Calculated properties

r²SCAN gives hexagonal BaFe₂Al₉ (space group P6/mmm) a volumetric mass density of 3.76 g cm⁻³, a decomposition energy ΔEd (compound minus competing phases) of -11 meV/atom, a cohesive energy Ec of 3.91 eV per atom and a DOS(EF) of 0.46 per eV per atom. Experiment gives it a density of 3.64 g/cm³ (single crystal, measured density).

r2SCAN+rVV10 predicts that tetragonal Mg₃SiO (space group P4/mbm) has a volumetric mass density of 2.66 g cm⁻³, a decomposition energy ΔEd (compound minus competing phases) of 196 meV/atom, a cohesive energy Ec of 3.76 eV per atom and a DOS(EF) of 0.03 per eV per atom.